First-principles data

substitutional P replacing one Ti atom at a depth of 4.2 Å beneath the TiN(100) surface by BEEF-vdW on rescaled rev-vdW-DF2 geometries (remark: the same calculation in rev-vdW-DF2 missed its lab check on pure metals) => ΔE_sub (P from PH3(g) − 3/2 H2(g), Ti to Ti(s)) 5.62 eV
Rh in place of one Cu atom 1.2 Å below the Cu(110) surface by RPBE on rescaled rev-vdW-DF2 geometries (remark: the same calculation in rev-vdW-DF2 missed its lab check on pure metals) => substitution energy of Rh for Cu relative to bulk Rh and bulk Cu -0.01 eV, E_segr from a like site at 3.7 Å depth to this site (negative if exothermic) 0.08 eV
Ta-for-Ru substitution in amorphous Ru80P20, mean over sites by RPBE on r²SCAN geometries (remark: not checked against measurements; a learned potential made the glass) => site-substitution energy against elemental bulk Ta and Ru -1.24 eV
Sn-for-W substitution in amorphous W64B20N16, mean over sites by r2SCAN meta-GGA (remark: not checked against measurements; a learned potential made the glass) => site-substitution energy against elemental bulk Sn and W 2.44 eV
La-for-Cu substitution in amorphous Cu50Ta50, mean over sites by r2SCAN meta-GGA (remark: not checked against measurements; a learned potential made the glass; only 2 sites gave a value) => site-substitution energy against elemental bulk La and Cu 2.43 eV
substitutional H at the W site 1.2 Å below the Si-terminated (112) surface of tetragonal WSi2, H sits at the side of the vacancy, whose formation is included by rev-vdW-DF2 (remark: this method missed its lab check on pure metals; metastable, as the impurity lies lower away from the site) => substitution energy of H for W, H from gaseous ½ H2, W returned to solid W 2.57 eV, E_segr from a like site at 5.1 Å depth to this site (negative if exothermic) -0.71 eV
P-for-Ru substitution in amorphous Ru46W28N26, mean over sites by r2SCAN meta-GGA (remark: not checked against measurements; a learned potential made the glass; only 2 sites gave a value) => site-substitution energy against elemental bulk P and Ru -1.11 eV
Nb_Si in ScSi(010) (Sc-terminated, site depth 0.4 Å), axes c < a < b by BEEF-vdW on rescaled rev-vdW-DF2 geometries (remark: the same calculation in rev-vdW-DF2 missed its lab check on pure metals) => substitution energy of Nb for Si relative to bulk Nb and bulk Si 3.23 eV, E_segr from a like site at 5.4 Å depth to this site (negative if exothermic) -0.36 eV
substitutional Mg impurity at a lattice site 5.2 Å beneath the (111) surface of Mo by RPBE on rescaled rev-vdW-DF2 geometries (remark: the same calculation in rev-vdW-DF2 missed its lab check on pure metals) => substitution energy of Mg for Mo relative to bulk Mg and bulk Mo 1.30 eV
Ir substituting for one Si atom in the first atomic plane of the Si-terminated (011) surface of RhSi in the MnP-type structure, axes b < a < c by r²SCAN+rVV10 on rescaled rev-vdW-DF2 geometries (remark: the same calculation in rev-vdW-DF2 missed its lab check on pure metals) => substitution energy of Ir for Si relative to bulk Ir and bulk Si 3.10 eV, E_segr from a like site at 4.2 Å depth to this site (negative if exothermic) -0.85 eV
one Ir atom in Ru(10-10) (substitutional site, top surface layer) by rev-vdW-DF2 (remark: this method missed its lab check on pure metals) => substitution energy of Ir for Ru relative to bulk Ir and bulk Ru -0.33 eV, E_segr from a like site at 4.6 Å depth to this site (negative if exothermic) -0.10 eV
Si/Ti-terminated Ti5Si3(0001) with one Ti atom 5.1 Å below the surface replaced by Zr by BEEF-vdW on rescaled rev-vdW-DF2 geometries (remark: the same calculation in rev-vdW-DF2 missed its lab check on pure metals) => substitution energy of Zr for Ti relative to bulk Zr and bulk Ti -0.11 eV
Ir_Ti defect at a depth of 4.5 Å in Si-terminated C49-TiSi2(021), axes a < c < b by rev-vdW-DF2 (remark: this method missed its lab check on pure metals; the real surface would probably be partly covered by its own adatoms) => substitution energy of Ir for Ti relative to bulk Ir and bulk Ti 2.21 eV
Li on Ta's site in amorphous Ru37Ta37N26, mean over sites by r2SCAN meta-GGA (remark: not checked against measurements; a learned potential made the glass; only 2 sites gave a value) => site-substitution energy against elemental bulk Li and Ta 1.15 eV
Zn-for-Ta substitution in amorphous Ni50Ta50, mean over sites by PBEsol on r²SCAN geometries (remark: not checked against measurements; a learned potential made the glass; only 2 sites gave a value) => site-substitution energy against elemental bulk Zn and Ta -0.11 eV
Sc-substituted tetragonal MoSi2(112) (Si-terminated, one Si → Sc, site depth 2.5 Å) by rev-vdW-DF2 (remark: this method missed its lab check on pure metals) => substitution energy of Sc for Si relative to bulk Sc and bulk Si 0.59 eV, E_segr from a like site at 4.4 Å depth to this site (negative if exothermic) -0.20 eV
Zn-for-Ru substitution in amorphous Ru50Ti50, mean over sites by RPBE on r²SCAN geometries (remark: not checked against measurements; a learned potential made the glass) => site-substitution energy against elemental bulk Zn and Ru 0.21 eV
Y-for-Ta substitution in amorphous Cu50Ta50, mean over sites by RPBE on r²SCAN geometries (remark: not checked against measurements; a learned potential made the glass; only 2 sites gave a value) => site-substitution energy against elemental bulk Y and Ta 0.84 eV
Sb in place of one Ni atom 2.0 Å below the ferromagnetic Ni(111) surface by r²SCAN+rVV10 on rescaled rev-vdW-DF2 geometries (remark: the same calculation in rev-vdW-DF2 missed its lab check on pure metals) => energy to replace one nickel atom with antimony, referred to gaseous SbH3 less 3/2 H2 and to ferromagnetic solid nickel -1.11 eV, E_segr from a like site at 4.0 Å depth to this site (negative if exothermic) 0.10 eV
H substituting for one N atom 2.4 Å below the N-terminated (10-11) surface of TaN in the ε phase by rev-vdW-DF2 (remark: this method missed its lab check on pure metals; metastable, as the impurity lies lower away from the site) => substitution energy (H taken from gaseous ½ H2, N returned to gaseous NH3 minus 3/2 H2) 2.51 eV, E_segr from a like site at 4.8 Å depth to this site (negative if exothermic) -0.49 eV
B in place of one Ni atom 4.3 Å below the Al-terminated NiAl(100) surface by r²SCAN+rVV10 on rescaled rev-vdW-DF2 geometries (remark: the same calculation in rev-vdW-DF2 missed its lab check on pure metals; the clean slab may be magnetic) => energy to replace one nickel atom with boron, referred to gaseous BH3 less 3/2 H2 and to ferromagnetic solid nickel 1.90 eV
Si on Ni's site in amorphous Ni60Nb40, mean over sites by PBEsol on r²SCAN geometries (remark: not checked against measurements; a learned potential made the glass; only 2 sites gave a value) => site-substitution energy against elemental bulk Si and Ni -1.01 eV
Re on Cu's site in amorphous Cu50Zr50, mean over sites by r2SCAN meta-GGA (remark: not checked against measurements; a learned potential made the glass) => site-substitution energy against elemental bulk Re and Cu 0.23 eV
Au-for-W substitution in amorphous Ni55W45, mean over sites by r2SCAN meta-GGA (remark: not checked against measurements; a learned potential made the glass; only 1 site gave a value) => site-substitution energy against elemental bulk Au and W 0.81 eV